Computed values

r2SCAN+rVV10 predicts that monoclinic Hf4Pt3Au [Pm, no. 6] has an average DOS within approximately ±0.4 eV of the Fermi level of 0.580 states/eV per atom.

Experiment gives ZrO2 (phase not stated) a band gap of 5.8 eV (indirect). HSE06 predicts that polar orthorhombic ZrO2 has a calculated widest gap in the density of states around E_F of 5.500 eV and a calculated energy separation between the highest filled and lowest empty states of 5.500 eV.

LDA predicts that tetragonal Ru5Sn7 [I4mm, no. 107] (remark: doubtful: the average over energy may be far from the value at the Fermi level itself, and can even change the other way) has an average DOS within approximately ±0.4 eV of the Fermi level of 0.725 states/eV per atom.

r2SCAN predicts that iridium incorporated on the indium sublattice (IrIn) (site 2 of 2) in ε-InSe (1 out of 16) (remark: doubtful: it includes the strain energy of another functional's geometry) has a substitution energy E_sub of 2.91 eV.

MACE-MPA-0 (machine-learned potential) predicts that tetragonal LaTaGe [P4/nmm, no. 129] has a C44 of 33.63 GPa and a Poisson's ratio (Hill) of 0.315.

HSE06 predicts that the (110) surface of tetragonal Nb4Mo [I4/m, no. 87] (10.3 Å thick film) (remark: doubtful: it includes the strain energy of another functional's geometry) has a surface energy per unit area of 2.54 J/m2.

r2SCAN+rVV10 predicts that monoclinic Fe10CoPd [C2/m, no. 12] has a mean atomic volume of 11.9 Å3/atom.

r2SCAN gives neutral antisite cobalt on the platinum sublattice (Co_Pt) (site 3 of 5) in tetragonal VCoPt14 [P4/mmm, no. 123] (periodic cell with 32 atoms) (remark: doubtful) an average DOS within approximately ±0.4 eV of the Fermi level of 1.086 states/eV per atom and a total spin moment m_s of the cell of 12.85 μB.

r2SCAN gives the (001) surface of monoclinic Ba8AuIn2 [C2/m, no. 12] (15.1 Å thick film) an average DOS within approximately ±0.2 eV of the Fermi level of 1.047 states/eV per atom.

WC predicts that Hg2Zn3Se2S2Te [Pm] (remark: doubtful: it includes the strain energy of another functional's geometry) has an excess enthalpy over a mechanical mixture of R3m Hg2Zn3Se4Te and R3m Hg2Zn3S4Te of 3.468 meV atom⁻¹.

PBEsol predicts that the (001) surface of tetragonal RuPt2 [I4/mmm, no. 139] (11.7 Å thick film) has an average DOS within approximately ±0.2 eV of the Fermi level of 1.263 states/eV per atom.

PBEsol predicts that the (110) surface of tetragonal InBN2 [I-42d, no. 122] (7.9 Å thick film) has a calculated E_g of 0.80 eV.